First-principles data

formula	case	functional	remark	result
AlN(0001), with NH2 on three in four of the top Al atoms and NH3 on the rest, carrying the product of N-H* + MoCp2H2 → N-MoH2(C5H5)* + CpH	reaction MoH2(C5H5)* + H2 → MoH3* + CpH, in-plane cell area 1.00 nm²	HSE06-D3(BJ)//r2SCAN+rVV10	not checked against measurements; a higher saddle may lie on the way; a spin crossing wasn't calculated; the polar slab has an unscreened field; the precursor's own reaction is doubtful	Ea from the adsorbed state 1.34 eV; ETS relative to the separated reactants 1.24 eV
wurtzite CoO(0001) with 5.7 bridging OH per nm² (a model of cobalt's native oxide), carrying the product of O-H* + Mo(NtBu)2(NMe2)2 → O-Mo(NtBu)2(NMe2)* + HNMe2	reaction Mo(NtBu)2(NMe2)* + H2 → MoH(NtBu)2* + HNMe2, 10 Pa gas pressure, 1.40 nm² cell	transition-state theory on r2SCAN+rVV10	not checked against measurements; the reference surface relaxed to a lower form; with estimated vibrations	activation energy for reaction out of the adsorbed state from the Arrhenius equation at 250 °C 1.13 eV; log10 of the forward prefactor in s⁻¹ at 250 °C, with the adsorbed state as the initial state 10.1; decadic logarithm of the rate coefficient in s⁻¹ for reaction out of the adsorbed state at 250 °C -0.7; lg(k_rev/s⁻¹), T = 250 °C 1.2; Arrhenius desorption energy E_des of the gaseous product, T = 250 °C 1.10 eV; log10 of the pre-exponential factor for product desorption in s⁻¹ at 250 °C 18.0